| Formula | Space group | Case | Theory | Remark | Result |
|---|---|---|---|---|---|
| CoFe intermetallic | Pm-3m | under (110)[001] shear, all other stress components relaxed | PBEsol | past the first instability in PBEsol | effective elastic constant of the slowest sound wave at shear strain γ = 21% -0.4 GPa |
| NiSi2 (nickel silicide) | Fm-3m | fluorite structure, uniaxial tension along [111], all other stress components relaxed | r2SCAN | past the first instability in r2SCAN | smallest Christoffel matrix eigenvalue ρv² over all directions at 27.5% tensile strain 10.6 GPa |
| InAs (indium arsenide) | F-43m | tensile axis [111], superimposed isotropic tension held at 2 GPa, remaining stresses relaxed, with the hydrostatically expanded crystal as the stress and strain reference | r2SCAN | - | smallest Christoffel matrix eigenvalue ρv² over all directions at 12.5% tensile strain 13.1 GPa |
| Ru | Fm-3m | in uniaxial strain normal to (110), lateral lattice held | r2SCAN | run without spin, though a magnetic state lies lower at the highest stress; past the first instability in r2SCAN | smallest Christoffel matrix eigenvalue ρv² over all directions at 6% tensile strain 96.3 GPa; smallest Christoffel matrix eigenvalue ρv² over all directions at 12% tensile strain 73.9 GPa; smallest Christoffel matrix eigenvalue ρv² over all directions at 18% tensile strain 23.0 GPa |
| SiO2 | P42/mnm | rutile-type structure, in tension along [001], other stresses relaxed | r2SCAN | - | smallest Christoffel matrix eigenvalue ρv² over all directions at 12.5% tensile strain 123.9 GPa; smallest Christoffel matrix eigenvalue ρv² over all directions at 15% tensile strain 102.5 GPa |
| ZrO2 | Pca21 | polar orthorhombic structure, axes b < c < a, in tension along [100], other stresses relaxed | r2SCAN | - | smallest Christoffel matrix eigenvalue ρv² over all directions at 4.4% tensile strain 41.0 GPa |
| CoAl | Pm-3m | in compression along [111], other stresses relaxed | r2SCAN | - | minimum Christoffel stiffness over all directions and polarizations (12% strain in compression) 77.6 GPa |
| GeTe | R3m | polar rhombohedral structure, in hydrostatic tension | r2SCAN | - | ρv² of the softest acoustic branch in the long-wave limit (mean linear strain ε = 3.5%) 2.5 GPa |
| LiF (lithium fluoride) | Fm-3m | under (001)[110] shear, all other stress components relaxed | r2SCAN | - | effective elastic constant of the slowest sound wave at shear strain γ = 21% 6.8 GPa |
| HfB2 (hafnium boride) | P6/mmm | AlB2-type phase, under pure shear stress on (0001) along [1-100] | r2SCAN | past the first instability in r2SCAN | effective elastic constant of the slowest sound wave at shear strain γ = 24.5% 22.8 GPa |